Calculations on LiMgPdSn-type VFeCoSi with PBEsol+DMFT yield a calculated band-gap energy of 0.00 eV.
Calculations on tetragonal HfTiTaSn [P4mm] with HSE06 yield a formation energy from the elements of -0.25 eV per atom.